crystal	symmetry	case	method	remark	result	experiment
vanadium (V)	Fd-3m, cubic	-	AM05	-	density of states within about 0.2 eV of the Fermi level 1.426 states/eV per atom	-
SnRu3Sc2	Cmmm, orthorhombic	-	r2SCAN	-	resistivity at 300 K 11.5 μΩ cm	-
Be4Se3O	P-43m	-2% uniaxial strain along [110]	GFN1-xTB (tight binding)	-	volume 14.6 Å³ per atom	-
V2Ta Laves phase	Fd-3m, cubic	-	r2SCAN	-	formation energy -0.12 eV per atom	-
SnSrNa2Cl6	R3, rhombohedral	-	PBEsol	-	elastic constant C13 17.73 GPa; elastic constant C33 26.28 GPa; elastic constant C44 10.22 GPa; Poisson's ratio (Hill average) 0.346; longitudinal speed of sound in a polycrystal 3.439 km/s; transverse speed of sound in a polycrystal 1.667 km/s	-
tetragonal silver thiogallate	-	-	GW (G0W0@r²SCAN)	-	calculated band gap 2.27 eV	band gap = 2.7 eV
SnHf2STe3Se2	P1, triclinic	-	r²SCAN+D3(BJ)	-	bulk modulus 21 GPa	-
Be4Na4As3P	Imm2, orthorhombic	-	HSE06	-	formation energy -0.50 eV per atom	-
GaSiO3	P-31m	-	HSE06	-	calculated band gap 5.45 eV	-
K2RbLiOI2	I4mm, tetragonal	-	LDA	-	calculated band gap 1.69 eV	-
Zr2N2Te	P63/mmc	at 5 GPa	PBEsol	-	volume 15.8 Å³ per atom	-
Pd3Zr	I4/mmm, tetragonal	same cell size and shape as TaPd3	r²SCAN+SOC	-	density of states within about 0.2 eV of the Fermi level 0.345 states/eV per atom; mean Fermi velocity 5.269 10⁵ m/s	-
SnMgCa	P4/nmm, tetragonal	-	SCAN+rVV10	-	density of states within about 0.4 eV of the Fermi level 0.176 states/eV per atom	-
AlGaB2N4	Cm, monoclinic	-	PBEsol	-	calculated smallest direct gap 3.922 eV	-
Ge4S5O3	P1	-	PBEsol	doubtful	hole mass (harmonic mean over directions) 1.959 m_e	-
IrLiSe2	P-3m1, trigonal	-	LDA	-	elastic Debye temperature 289.4 K	-